Q: What does PBEsol give for AgCuSn8 in C222?
A: The density of states within about 0.2 eV of the Fermi level is 0.471 states/eV per atom.

Task: estimate the r²SCAN result for PdIrTi2Si4 in Pm, no. 6 (uniaxially strained by -1.5% along [010]).
Answer: density of states within about 0.2 eV of the Fermi level 0.504 states/eV per atom, energy relative to the unstrained cell 1.203 meV/atom and uniaxial stress, positive in tension -1.672 GPa

Task: estimate the PBEsol result for NiFeSi2 in Pmn21, no. 31 (remark: doubtful).
Answer: density of states within about 0.2 eV of the Fermi level 0.156 states/eV per atom

Q: What does PBEsol give for PbMgFe4 in P-6m2, no. 187 (under 10 GPa pressure)?
A: The density of states within about 0.2 eV of the Fermi level is 1.004 states/eV per atom, the spin polarisation near the Fermi level is -51.42 % and the largest spin moment on one atom is 2.360 μB.

Q: What does r²SCAN give for Si3C in P21/m, no. 11?
A: The density of states within about 0.2 eV of the Fermi level is 0.132 states/eV per atom.

Task: estimate the r²SCAN result for Mo2N in I41/amd, no. 141.
Answer: density of states within about 0.2 eV of the Fermi level 0.670 states/eV per atom

Q: What does r2SCAN+rVV10 give for Mo2PSe2 in R-3m, no. 166?
A: The density of states within about 0.2 eV of the Fermi level is 0.795 states/eV per atom.

Task: estimate the rSCAN result for Al2Cr2NbHfC2 in P3m1, no. 156.
Answer: density of states within about 0.2 eV of the Fermi level 0.466 states/eV per atom